the aqueous equilibrium [VO2(OH)2]⁻ + H4SiO4 ⇌ [VO2(H3SiO4)(OH)]⁻ + H2O, ligand, in any protonation state: silicate | ωB97M-V/SMD//B3LYP-D4 with 12 explicit outer waters (remark: not checked against measurements, and ωB97M-V/SMD's mean absolute error on binding constants is 1.8 log units) | log_10 K (25 °C) 2.5 | ΔG°_rxn(25 °C) -14.0 kJ mol⁻¹
[TiO(H2O)5]^2+ + C6H6O2 <=> [Ti(C6H5O2)(OH)(H2O)4]^2+ + H2O (aqueous), ligand, in any protonation state: catecholate | PBE0-D3(BJ)/SMD//B3LYP-D4 with 12 explicit outer waters (remark: not checked against measurements, and ωB97M-V/SMD's mean absolute error on binding constants is 1.8 log units) | log_10 K (25 °C) -1.3
ligand-exchange equilibrium [Ge(OH)5]⁻ + HF ⇌ [GeF(OH)4]⁻ + H2O in water | DLPNO-CCSD(T)/CBS//B3LYP-D4 plus ωB97M-V/SMD solvation with no outer waters (remark: not checked against measurements, and ωB97M-V/SMD's mean absolute error on binding constants is 8.1 log units) | log_10 K (25 °C) 9.8
ligand-exchange equilibrium [WO3(OH)]⁻ + C4H6O6 ⇌ [WO2(C4H4O6)(OH)]⁻ + H2O in water, ligand, in any protonation state: L-tartrate | ωB97M-V/SMD//B3LYP-D4 with 12 explicit outer waters plus a DLPNO-CCSD(T) correction found without them (remark: not checked against measurements, and ωB97M-V/SMD's mean absolute error on binding constants is 1.8 log units) | log_10 K (25 °C) 7.1
1:1 complex formation in water (Ge(OH)4 + H2O2 ⇄ Ge(HO2)(OH)3(H2O)), ligand, in any protonation state: peroxide | ωB97M-V/SMD//B3LYP-D4 with 12 explicit outer waters (remark: not checked against measurements, and ωB97M-V/SMD's mean absolute error on binding constants is 1.8 log units) | log_10 K (25 °C) -1.7 | ΔG°_rxn(25 °C) 9.5 kJ mol⁻¹
aqueous equilibrium [TiO(H2O)5]²⁺ + NO3⁻ + H⁺ ⇌ [Ti(NO3)(OH)(H2O)4]²⁺ + H2O, ligand, in any protonation state: nitrate | LC-ωPBE-D3(BJ)/SMD//B3LYP-D4 with no outer waters and a literature proton hydration energy (remark: not checked against measurements, and ωB97M-V/SMD's mean absolute error on binding constants is 8.1 log units) | log_10 K (25 °C) -8.0
substitution step from [MoO2(H2PO4)(OH)(H2O)2] + H3PO4 to [MoO2(H2PO4)2(H2O)2] + H2O in water, ligand, in any protonation state: phosphate | LC-ωPBE-D3(BJ)/SMD//B3LYP-D4 with no outer waters (remark: not checked against measurements, and ωB97M-V/SMD's mean absolute error on binding constants is 8.1 log units) | log_10 K (25 °C) 2.4
aqueous-phase complexation reaction TaO(OH)3(H2O)2 + C4H6O5 ⇌ Ta(C4H4O5)(OH)3(H2O) + 2 H2O, ligand, in any protonation state: L-malate | r²SCAN-D4/SMD//B3LYP-D4 with 12 explicit outer waters (remark: not checked against measurements, and ωB97M-V/SMD's mean absolute error on binding constants is 1.8 log units) | log_10 K (25 °C) 5.1